DFT results

[rev-vdW-DF2] ZrSn3Se5Te3 (P3m1), on the lattice of ZrPt3Se5Te3: average nearest-neighbour interatomic distance = 2.760 Å, avg. NN distance at the Sn site (6 neighbors) = 2.797 Å
[GGA-PBEsol] rhombohedral Al4C3, +3% biaxial (0001) strain at constant perpendicular cell length: average nearest-neighbour interatomic distance = 1.995 Å, minimum first-shell coordination distance d_min of C = 1.930 Å, largest C–ligand distance in the first coordination shell = 2.222 Å
[GGA-PBEsol] PtSnSe2S2, sheet, ε_biax = +1.5% in plane: average nearest-neighbour interatomic distance = 2.474 Å, geometric thickness (center to center of the outermost atoms) = 3.058 Å, minimum first-shell coordination distance d_min of Pt = 2.408 Å, largest Pt–ligand distance in the first coordination shell = 2.517 Å
[GGA-PBE] NiPtFeMn (Pmmm, no. 47), ε = +2.4% along [100], all other strain components zero: average nearest-neighbour interatomic distance = 2.660 Å, minimum first-shell coordination distance d_min of Mn = 2.660 Å, largest Mn–ligand distance in the first coordination shell = 2.676 Å
[GGA-PBE] Ag2Nb2O3Se3 (R3), on the lattice of Na2Nb2O3Se3: average nearest-neighbour interatomic distance = 2.245 Å, average distance from the Ag site to its first coordination shell = 2.886 Å
[GGA-PBEsol] Ce3In (Pm-3m), +1.5% biaxial strain in the (110) plane, other dimensions held: average nearest-neighbour interatomic distance = 3.320 Å, minimum first-shell coordination distance d_min of In = 3.320 Å, largest In–ligand distance in the first coordination shell = 3.370 Å
[GGA-PBE] Pb2Pt3TeS (R3m, no. 160), +1.5% biaxial (0001) strain at constant perpendicular cell length: average nearest-neighbour interatomic distance = 2.566 Å, minimum first-shell coordination distance d_min of Te = 2.602 Å, largest Te–ligand distance in the first coordination shell = 2.602 Å
[GGA-PBEsol] PdPtCo2 (Pmmm, no. 47), +1.5% biaxial (001) strain at constant perpendicular cell length: average nearest-neighbour interatomic distance = 2.620 Å, minimum first-shell coordination distance d_min of Pd = 2.641 Å, largest Pd–ligand distance in the first coordination shell = 2.679 Å
[PBE+D3(BJ)] AsNbS4 (P-6m2, no. 187), lattice parameters set to SbNbS4 values: average nearest-neighbour interatomic distance = 2.523 Å, avg. NN distance at the As site (6 neighbors) = 2.550 Å
[GGA-PBE] B8N7P (Cm, no. 8), ε = +1.6% along [100], all other strain components zero: average nearest-neighbour interatomic distance = 1.597 Å, minimum first-shell coordination distance d_min of B = 1.560 Å, largest B–ligand distance in the first coordination shell = 1.853 Å
[GGA-PBEsol] CaPb2 (P63/mmc), on the lattice of CaIn2: average nearest-neighbour interatomic distance = 3.000 Å, avg. NN distance at the Pb site (10 neighbors) = 3.228 Å
[DFT-LDA] W2MoGeSi5 (Fmm2), +2.4% biaxial strain in the (001) plane, other dimensions held: average nearest-neighbour interatomic distance = 2.586 Å, minimum first-shell coordination distance d_min of Ge = 2.589 Å, largest Ge–ligand distance in the first coordination shell = 2.699 Å
[GGA-PBE] ordered BaZr0.5Ti0.5O3 (P4/mmm, no. 123), +1.5% biaxial (001) strain at constant perpendicular cell length: average nearest-neighbour interatomic distance = 2.224 Å, minimum first-shell coordination distance d_min of Ba = 2.944 Å, largest Ba–ligand distance in the first coordination shell = 2.952 Å
[GGA-PBE] MoS2, sheet, uniaxially strained by +0.5% along a shortest lattice vector: average nearest-neighbour interatomic distance = 2.411 Å, geometric thickness (center to center of the outermost atoms) = 3.122 Å, minimum first-shell coordination distance d_min of S = 2.411 Å, largest S–ligand distance in the first coordination shell = 2.415 Å, in-plane lateral strain = -0.124 %
[GGA-PBE] AuB3O6 (C2, no. 5), lattice parameters set to LaB3O6 values: average nearest-neighbour interatomic distance = 1.457 Å, avg. NN distance at the Au site (6 neighbors) = 2.351 Å
[GGA-PBEsol] HfTi3Si4 (Pmmm), -2.25% uniaxial strain along [001], other dimensions held: average nearest-neighbour interatomic distance = 2.591 Å, minimum first-shell coordination distance d_min of Si = 2.562 Å, largest Si–ligand distance in the first coordination shell = 2.875 Å
[GGA-PBEsol] ordered AlP0.5Sb0.5 (R3m, no. 160), -2.4% biaxial (11-20) strain at constant perpendicular cell length: average nearest-neighbour interatomic distance = 2.407 Å, minimum first-shell coordination distance d_min of Al = 2.333 Å, largest Al–ligand distance in the first coordination shell = 2.605 Å
[GGA-PBEsol] AlHf2NbO8 (Cmm2), on the lattice of VHf2NbO8: average nearest-neighbour interatomic distance = 1.981 Å, avg. NN distance at the Al site (6 neighbors) = 1.973 Å
[GGA-PBEsol] Nb3Au (Pm-3n), on the lattice of Nb3Rh: average nearest-neighbour interatomic distance = 2.628 Å, avg. NN distance at the Au site (12 neighbors) = 2.854 Å
[GGA-PBEsol] Fe2BaPSb (I4mm, no. 107), lattice parameters set to BaFe2PAs values: average nearest-neighbour interatomic distance = 2.420 Å, avg. NN distance at the Sb site (4 neighbors) = 2.434 Å
[GGA-PBE] Ga2AlN3 (P-3m1, no. 164), lattice parameters set to AlSc2N3 values: average nearest-neighbour interatomic distance = 2.177 Å, avg. NN distance at the Ga site (6 neighbors) = 2.212 Å
[GGA-PBE] Ge3C (P3m1, no. 156), sheared by +1.12% between the [11-20] and [1-100] axes: average nearest-neighbour interatomic distance = 2.165 Å, minimum first-shell coordination distance d_min of C = 2.007 Å, largest C–ligand distance in the first coordination shell = 2.205 Å
[rVV10] ScGe2SbTe5 (P3m1), +3% shear strain between [1-100] and [0001]: average nearest-neighbour interatomic distance = 2.942 Å, minimum first-shell coordination distance d_min of Sb = 2.991 Å, largest Sb–ligand distance in the first coordination shell = 3.377 Å
[GGA-PBE] MgZnO2 (P3m1), +1.5% shear strain between [1-100] and [11-20]: average nearest-neighbour interatomic distance = 1.995 Å, minimum first-shell coordination distance d_min of Zn = 2.005 Å, largest Zn–ligand distance in the first coordination shell = 2.007 Å
[GGA-PBEsol] HfZr5N6 (P2/m), +2.4% biaxial strain in the (001) plane, other dimensions held: average nearest-neighbour interatomic distance = 2.291 Å, minimum first-shell coordination distance d_min of Zr = 2.297 Å, largest Zr–ligand distance in the first coordination shell = 2.342 Å
[GGA-PBEsol] In2Mn6CN (P4/mmm, no. 123), -1.5% biaxial (001) strain at constant perpendicular cell length: average nearest-neighbour interatomic distance = 2.049 Å, minimum first-shell coordination distance d_min of C = 1.891 Å, largest C–ligand distance in the first coordination shell = 1.944 Å
[GGA-PBEsol] YZn (Pm-3m, no. 221), lattice parameters set to MgY values: average nearest-neighbour interatomic distance = 3.254 Å, avg. NN distance at the Zn site (8 neighbors) = 3.254 Å
[GGA-PBE] Cu3InO2 (P2, no. 3), ε = +2.4% along [100], all other strain components zero: average nearest-neighbour interatomic distance = 1.951 Å, minimum first-shell coordination distance d_min of In = 2.433 Å, largest In–ligand distance in the first coordination shell = 2.643 Å
[GGA-PBEsol] SnLi8O6 (R-3, no. 148), +2% biaxial (10-10) strain at constant perpendicular cell length: average nearest-neighbour interatomic distance = 1.948 Å, minimum first-shell coordination distance d_min of O = 1.896 Å, largest O–ligand distance in the first coordination shell = 2.144 Å
[rev-vdW-DF2] ordered MoSe0.5S1.5 (P3m1, no. 156), +1.6% biaxial (0001) strain at constant perpendicular cell length: average nearest-neighbour interatomic distance = 2.445 Å, minimum first-shell coordination distance d_min of Mo = 2.420 Å, largest Mo–ligand distance in the first coordination shell = 2.538 Å
[r²SCAN] Ga3B2NP4 (R3m, no. 160), sheared by +4.5% between the [0001] and [11-20] axes: average nearest-neighbour interatomic distance = 1.995 Å, minimum first-shell coordination distance d_min of Ga = 2.075 Å, largest Ga–ligand distance in the first coordination shell = 2.327 Å
[GGA-PBEsol] FeCo2Ge (Fm-3m), on the lattice of FeCo2In: average nearest-neighbour interatomic distance = 2.550 Å, avg. NN distance at the Ge site (8 neighbors) = 2.550 Å